DFT results

At the r2SCAN level, PtSi on GaSb(110) shows an interface energy E$_{int}$ of 0.441 J m-2.
At the r2SCAN level, Nb$_6$AuIn (P4/mmm) shows an enthalpy of formation of -0.09 eV atom⁻¹.